DFT (r2SCAN) run on K7LiO4 (P-43m) finished: hole mass (harmonic mean over directions) = 4.102 m_e
r²SCAN+SOC run on orthorhombic VTi2Si2Ge (Cmmm) (remark: doubtful: it includes the strain energy of another functional's geometry) finished: energy of formation = -0.42 eV per atom